Calculated properties

reaction 3 MoCl5(g) + SiCl4(g) + 19/2 H2(g) → Mo3Si(s) + 19 HCl(g) by CCSD(T) with measured sublimation enthalpies and rev-vdW-DF2's formation energy of the solid => reaction enthalpy at 298 K -1.41 eV
diamond cubic Si in Fd-3m, H–Sn defect pair (H(i)–Sn(Si)), -1 charge state, C_3v configuration by RPBE at r²SCAN's lattice => defect bond length d_H-Si from a single-k-point calculation in the 64-site supercell 1.636 Å
alpha-quartz SiO2, P–Ga defect pair (P(Si)–Ga(Si)), charge -1, spin 1/2, about C1 symmetry, nucleus: P with 4 O at 1.54 to 1.70 Å, part of the defect and with the most spin by DFT-HSE06 (remark: this charge is never the stable one) => atomic spin population (Voronoi partitioning) 0.524 electrons, s-orbital spin population in the atom's PAW sphere 0.141 electrons, atomic p spin population ρp (PAW sphere) 0.178 electrons, d-orbital spin population in the atom's PAW sphere 0.038 electrons
CH2CO* + O* → CHCO* + OH* on Pt(111) by r²SCAN+rVV10//rev-vdW-DF2 (remark: the same calculation in rev-vdW-DF2 missed its lab check) => activation energy Ea (reference: reactants adsorbed separately) 1.36 eV
2H-WSe2 in P63/mmc, Re on W's site, with the pure elements as reservoirs by rev-vdW-DF2 with HSE06 band edges (remark: not checked against measurements) => energy of defect formation with the Fermi level at the gap centre 1.15 eV, most stable charge state with the Fermi level at midgap 1 e
gaseous NbS2, name: niobium disulfide by ωB97X-D3(BJ) => centre-to-ligand Nb–S distance 2.121 Å, angle S-Nb-S 109 deg
gas-phase ion-pair dissociation e⁻ + GeF(OH)2 → Ge(OH)2⁺ + F⁻ + e⁻ by CCSD(T)//ωB97X-D3(BJ) (remark: not checked against measurements) => thermochemical threshold at 0 K 9.54 eV
amorphous HfO2 with 6.7 OH per nm², reaction O-H* + Hf(NMe2)4 → O-Hf(NMe2)3* + HNMe2 (Hf(NMe2)4 = tetrakis(dimethylamido)hafnium) at a full inhibitor layer of butylamine (bound by BuNH2 + OH* → C4H10N* + H2O; 4.2 per nm²), less one molecule per cell,, 1.19 nm² cell by rev-vdW-DF2//r²SCAN+rVV10 (remark: not checked against measurements; from a constrained structure, not a true saddle; one patch of a glass that a learned potential made; the top may be a constrained point on the way into the layer) => energy of the transition state with respect to the separated reactants -0.21 eV, transition-state energy difference between the inhibited and uninhibited surfaces (inhibited − uninhibited, each at its best site) 1.46 eV
silicon replacing hafnium paired with a vacancy of oxygen at the 180-degree domain wall on (010) in polar orthorhombic (Pca21) Hf0.5Zr0.5O2, tetragonal pattern: kept, polar layers: in register, cation order: alternating planes along c, defect charge: 0, positions in nonpolar parent cell: (0, 0, 0) and (0.25, -0.25, 0.25), O site coordination: 3, wall area per defect: 53 Å², wall motion path: O stays in its cation tetrahedron by r²SCAN on r²SCAN+rVV10 geometries (remark: not checked against measurements) => domain-wall motion barrier without the defect, for the same wall area 0.158 eV
the asymmetric 90° grain boundary (1 -1 0)/(0 0 -1) in D023 Al3Zr by LAK + Landauer transport (remark: the same calculation in r2SCAN missed its lab check on pure metals' clean boundaries; a form of nearly equal energy has another resistance) => area-normalized resistance 3.67 fΩ m², mean electron reflection probability for incidence from the (1 -1 0) grain 64.1 %, mean electron reflection probability for incidence from the (0 0 -1) grain 48.0 %, area-normalized Landauer conductance 0.1527 ×10¹⁵ S/m²
substitutional O impurity at a lattice site 1.8 Å beneath the (100) surface of Rh, off-site relaxation of O by rev-vdW-DF2 (remark: metastable, as the impurity lies over 1 eV lower away from the site) => height of O relative to the top atomic plane of the clean surface -2.45 Å, off-center displacement of O 1.04 Å, shortest O–Rh distance 1.98 Å, Bader effective charge of O -0.74 e, maximal displacement magnitude among host atoms 0.11 Å
TiSi2 (titanium silicide) in Fddd, freestanding 1.7 nm (001) film, a < b < c setting, 8 atomic layers thick, ordered N adlayer of 5.1 atoms/nm² on the top surface, T = 300 K, transport along [1-10], projected onto atomic spheres by DFT-r2SCAN (remark: magnetic here, unlike the bulk, perhaps spuriously; functionals differ widely on its moments) => ballistic conductance projected onto layer 6 from the top (Ti + Si), normalized to the total 11.0 %, ballistic conductance projected onto layer 7 from the top (Ti + Si), normalized to the total 9.9 %, ballistic conductance projected onto layer 8 from the top (Ti + Si), normalized to the total 16.7 %
AlN, layered hexagonal, buckling suppressed by constraint, B dopant on 12.5% of cation sites, 0 GPa, Al42B6N48 quasirandom supercell, single configuration by r²SCAN+rVV10 (remark: not checked against measurements) => energy relative to the wurtzite phase 291.9 meV per formula unit
amorphous Ta2O5 with 4.7×10¹⁴ OH/cm², reaction O-H* + Ru(EtCp)2 → O-Ru(EtCp)* + EtCpH (Ru(EtCp)2 = bis(ethylcyclopentadienyl)ruthenium) at a full inhibitor layer of acetylacetone (enol) (bound by Hacac + OH* → C5H7O2* + H2O; 3.1 per nm²), less one molecule per cell,, A = 1.27 nm², P = 10 Pa by transition-state theory on r²SCAN+rVV10 (remark: not checked against measurements; a lower path may exist; one patch of a glass that a learned potential made; the slab has a lower form; with estimated vibrations) => activation energy of the reaction from the adsorbed state, from the local Arrhenius slope at 250 °C 2.35 eV, log₁₀ of the Arrhenius prefactor for the surface reaction starting from the adsorbed state, in s⁻¹, at 250 °C 12.0, log10 of the forward rate constant from the adsorbed state (s⁻¹) at 250 °C -10.6, log10 of the back-reaction rate constant in s⁻¹ at 250 °C 1.8, log10 of the reactive sticking coefficient at 250 °C -19.2
Ru(0001) with one hcp-bound O atom per four top-layer Ru atoms (2×2 periodicity), C atom (in C6H14NSi; bonded to H, N and 2 C; one of 2 alike) of reacted SiH3(NiPr2) (split into C6H14NSi (on O and Ru) and 3 × H (on Ru)), adsorbate coverage of 0.99 per nm² by PBEsol ΔSCF on r²SCAN+rVV10 geometries (remark: its lab check passed, but had no case like this; other products may be lower; the hole is probably overscreened in this small cell) => C 1s binding energy (referenced to the Fermi level, calibrated to one measured line) 285.66 eV
a stack of MoS2, WS2 and MoS2 (bottom to top) in AbA BaB AbA stacking, sites lettered from the bottom, anions in capitals, strained to a common lattice by HSE06-D3(BJ) on r²SCAN+rVV10 geometries (remark: not checked against measurements) => change in electrostatic potential from the bottom vacuum to the top vacuum 0.0 mV, 2D polarization Pz (+z upward, normal to the layers) 0.000 pC/m
C in place of one Ta atom 0.8 Å below the Si-terminated TaSi2(10-12) surface, C relaxes off the site by rev-vdW-DF2 (remark: this method missed its lab check on pure metals; metastable, as a structure with a displaced host atom lies over 1 eV lower) => ΔE_sub for C replacing Ta, with μ(C) = E(CH4, gas) − 2 E(H2, gas) and μ(Ta) = E(solid Ta) per atom 5.01 eV
clean W(110) surface, reaction C4H10N* → C4H8 + NH2* at a full inhibitor layer of butylamine (bound by BuNH2 → C4H10N* + ½ H2; 6.1 per nm²), lateral cell area: 1.48 nm² by transition-state theory on rev-vdW-DF2//r²SCAN+rVV10 (remark: r2SCAN+rVV10 missed its lab check on layers' densities and losses; with estimated vibrations) => 250 °C rate constant in the forward direction, as log10(k/s⁻¹) -2.7
an isolated pair of neutral I and Au atoms, lowest electronic state found by scalar-relativistic r²SCAN => E(HOMO) at a distance of 1.5 Å -6.11 eV, E(HOMO) at a distance of 1.6 Å -6.04 eV, E(HOMO) at a distance of 1.8 Å -6.04 eV, E(HOMO) at a distance of 2 Å -6.13 eV, E(HOMO) at a distance of 2.2 Å -6.25 eV, E(HOMO) at a distance of 2.4 Å -6.36 eV
dissociation of adsorbed CH3CH2CH2 into adsorbed CH3CH2CH and H on Mo(110) by rev-vdW-DF2 (remark: this method missed its lab check) => Ea from the adsorbed reactant 0.58 eV
gaseous Zr(OMe)4(NH3), name: amminetetramethoxozirconium by binary-encounter-Bethe (BEB) theory on Hartree-Fock orbitals with an ωB97M-V threshold (remark: not checked against measurements; Hartree-Fock's electronic state may differ from DFT's) => total electron-impact ionization cross section Q_ion(10 eV) 0.234 Å², total electron-impact ionization cross section Q_ion(12 eV) 1.02 Å², total electron-impact ionization cross section Q_ion(15 eV) 3.08 Å², total electron-impact ionization cross section Q_ion(20 eV) 7.80 Å², total electron-impact ionization cross section Q_ion(30 eV) 15.6 Å², total electron-impact ionization cross section Q_ion(50 eV) 22.7 Å²
SiH2F2 adsorbed on Si-terminated tetragonal MoSi2(112) by optB88-vdW//rev-vdW-DF2 (remark: the same calculation in rev-vdW-DF2 missed its lab check) => adsorbate binding energy (negative = attractive) -0.30 eV, formation energy referenced to gas-phase HF, SiH4 and H2 -2.89 eV
low-density a-InGaZnO4 (ρ = 5.24 g/cm³), O atom (bonded to 2 In and 1 Ga at 1.84 to 2.11 Å), defect-free quenched configuration #5 by HSE06 on r²SCAN geometries (remark: such values missed their lab check; a learned potential made the glass) => oxygen-17 quadrupolar coupling C_Q 5.09 MHz
the gas-phase reaction Hf(CH3O)3Cp + Si(OH)(CH3)(OSiH3)2 → Hf(OSi(CH3)(OSiH3)2)(CH3O)2Cp + CH3OH, second reactant: a molecular model of a silanol beside a methyl; surface modeled: a low-k organosilicate by ωB97X-D3(BJ) => reacting Hf-O bond length in reactant 1 1.94 Å, Hf–O Mayer bond order in the first reactant (reacting bond) 1.02, net charge on the Hf atom in reactant 1 by Hirshfeld partitioning 0.73 e, H–O interatomic distance for the bond undergoing reaction in the second reactant 0.96 Å, Mayer bond order in reactant 2 of the H–O bond involved in the reaction 0.93